Calculated properties

Formula; Space group; Case; Theory; Remark; Result; observed
orthorhombic WTiMo₂Te₈; Imm2, orthorhombic; ε_[010] = +1.2%, uniaxial; rev-vdW-DF2; -; "mean density of states in a window of roughly ±0.4 eV centred on EF 0.483 states/eV per atom; E_strained − E_unstrained 0.326 meV/atom; uniaxial stress (tension positive) 0.394 GPa"; -
trigonal In₂Al₄N₅As; P3m1, trigonal; at the lattice parameters of Ga₂Al₄N₅As; optPBE-vdW; -; mean density of states in a window of roughly ±0.4 eV centred on EF 0.105 states/eV per atom; -
H2VO3; C2/c; no spin; DFT-LDA; -; mean density of states in a window of roughly ±0.4 eV centred on EF 0.335 states/eV per atom; -
triclinic C₁₀H₆Br₂AgCl₄N₂; P1̄, triclinic; pressurized to 1 GPa; PBEsol+D3(BJ); doubtful: the average over energy may be far from the value at the Fermi level itself, and can even change the other way; mean density of states in a window of roughly ±0.4 eV centred on EF 0.113 states/eV per atom; -
trigonal TaW₃S₇Te; P3m1, trigonal; -; PBEsol+SOC; -; mean density of states in a window of roughly ±0.4 eV centred on EF 0.213 states/eV per atom; -
monoclinic ZrV₃Co₄Ge₄; Pm, monoclinic; -; DFT (PBEsol); -; mean density of states in a window of roughly ±0.4 eV centred on EF 0.874 states/eV per atom; -
orthorhombic FeCo₂Pt₅; Imma, orthorhombic; -; DFT (PBEsol); -; "mean density of states in a window of roughly ±0.4 eV centred on EF 1.084 states/eV per atom; spin polarization ratio near the Fermi energy -41.66 %; highest spin moment of any atom 3.072 μB; energy relative to the Cmmm ordering -12.88 meV/atom"; -
orthorhombic Ti₆W₅Ru; Immm, orthorhombic; -; DFT (PBEsol); -; mean density of states in a window of roughly ±0.4 eV centred on EF 1.257 states/eV per atom; -
ZrCrSi4C6; Pmm2; -3% uniaxial strain along [001]; DFT-LDA; -; "mean density of states in a window of roughly ±0.4 eV centred on EF 0.251 states/eV per atom; spin polarization ratio near the Fermi energy 13.39 %; highest spin moment of any atom 0.980 μB"; -
hexagonal Ag₉InSn₂; P6̄m2, hexagonal; under biaxial strain of -1.5% in the (0001) plane; DFT (PBEsol); -; "mean density of states in a window of roughly ±0.4 eV centred on EF 0.313 states/eV per atom; half-trace of the in-plane stress tensor (compression negative) -2.786 GPa"; -
tetragonal PdMn; P4/mmm, tetragonal; -; r2SCAN meta-GGA; -; "mean density of states in a window of roughly ±0.4 eV centred on EF 0.323 states/eV per atom; modulus of rigidity (Hill average) 60.42 GPa; E_VRH 158.2 GPa; highest spin moment of any atom 4.137 μB; Poisson's ratio (Voigt–Reuss–Hill average) 0.309; aggregate compressional wave velocity VP 4.931 km/s"; PdMn (CuAuI type, P4/mmm): ordered moment 4.4 μB (for Mn, 298 K, neutron diffraction)
rhombohedral Zr₂RuCo; R3̄m, rhombohedral; -; r2SCAN meta-GGA; not the ground state; "mean density of states in a window of roughly ±0.4 eV centred on EF 0.579 states/eV per atom; highest spin moment of any atom 1.542 μB"; -
monoclinic Pd₂TeSe₃; Pc, monoclinic; -; EV93; -; mean density of states in a window of roughly ±0.4 eV centred on EF 0.585 states/eV per atom; -
TiRhCoGa; I-4m2; -; DFT (PBEsol); -; "mean density of states in a window of roughly ±0.4 eV centred on EF 0.619 states/eV per atom; highest spin moment of any atom 0.903 μB"; -
Ge5Te6; R-3m; -; DFT-LDA; -; mean density of states in a window of roughly ±0.4 eV centred on EF 0.509 states/eV per atom; -
Y5Rh2O12; C2/m; -; r²SCAN+rVV10; -; "mean density of states in a window of roughly ±0.4 eV centred on EF 0.212 states/eV per atom; spin polarization ratio near the Fermi energy -86.82 %; highest spin moment of any atom 0.769 μB"; -
rhombohedral Ag₅PdAl₉; R3, rhombohedral; -; r²SCAN+D3(BJ)-ATM; -; mean density of states in a window of roughly ±0.4 eV centred on EF 0.248 states/eV per atom; -
trigonal Zr₄S₆SeTe; P3m1, trigonal; -; SCAN+rVV10; -; mean density of states in a window of roughly ±0.4 eV centred on EF 0.233 states/eV per atom; -
tetragonal Rh₃Ni₃Ru₂Al₈; P4/mmm, tetragonal; under biaxial strain of -0.5% in the (001) plane; HISS; -; "mean density of states in a window of roughly ±0.4 eV centred on EF 0.209 states/eV per atom; E_strained − E_unstrained 0.752 meV/atom; half-trace of the in-plane stress tensor (compression negative) -2.026 GPa"; -
tetragonal LaRh₂Si₂; I4/mmm, tetragonal; -; DFT (PBEsol); -; "mean density of states in a window of roughly ±0.4 eV centred on EF 0.529 states/eV per atom; highest Γ-point phonon frequency of the simulation cell 357.1 cm⁻¹"; -
tetragonal Ba₇ScBi₂O₂; I4/mmm, tetragonal; -; DFT (PBEsol); -; mean density of states in a window of roughly ±0.4 eV centred on EF 0.842 states/eV per atom; -
hexagonal Cu₁₀AlPt; P6̄2m, hexagonal; -; vdW-DF-cx; -; mean density of states in a window of roughly ±0.4 eV centred on EF 0.360 states/eV per atom; -
orthorhombic Ir₃RuO₈; Immm, orthorhombic; ε_[100] = +1%, uniaxial; HSE06 hybrid DFT; -; "mean density of states in a window of roughly ±0.4 eV centred on EF 0.337 states/eV per atom; E_strained − E_unstrained 1.698 meV/atom; uniaxial stress (tension positive) 5.363 GPa"; -
orthorhombic SrPtIn; Pnma, orthorhombic; -; TM; -; mean density of states in a window of roughly ±0.4 eV centred on EF 0.520 states/eV per atom; -
MgMoN2; P-6m2; -; mTASK; -; mean density of states in a window of roughly ±0.4 eV centred on EF 0.334 states/eV per atom; -
rhombohedral Zr₂WHf₂C₅; R3̄m, rhombohedral; -; DFT (PBEsol); -; mean density of states in a window of roughly ±0.4 eV centred on EF 0.225 states/eV per atom; -
hexagonal Ti₃Cu₄SiGe; P6̄2c, hexagonal; -; r2SCAN meta-GGA; -; "mean density of states in a window of roughly ±0.4 eV centred on EF 0.487 states/eV per atom; energy relative to the P6̄ ordering 1.143 meV/atom"; -
orthorhombic Cd₂SnGeAs₄; Ama2, orthorhombic; -; r2SCAN meta-GGA; -; "mean density of states in a window of roughly ±0.4 eV centred on EF 0.185 states/eV per atom; energy relative to the I4̄2m ordering 31.82 meV/atom"; -
monoclinic Ba₃SrMn₂O₆; C2, monoclinic; -; DFT (PBEsol); -; "mean density of states in a window of roughly ±0.4 eV centred on EF 0.172 states/eV per atom; spin polarization ratio near the Fermi energy -21.27 %; highest spin moment of any atom 3.141 μB"; -
orthorhombic Lu₂Pd₅B₄; Fmmm, orthorhombic; -; r2SCAN meta-GGA; -; mean density of states in a window of roughly ±0.4 eV centred on EF 0.470 states/eV per atom; -
rhombohedral Sn₇Pb₂Si₅; R3m, rhombohedral; -; DFT-LDA; -; mean density of states in a window of roughly ±0.4 eV centred on EF 0.176 states/eV per atom; -
trigonal WMo₂TiSe₈; P3m1, trigonal; -; GFN1-xTB (tight binding); doubtful: it relaxed to a cell whose proportions differ from the given one's by over 8%; mean density of states in a window of roughly ±0.4 eV centred on EF 0.332 states/eV per atom; -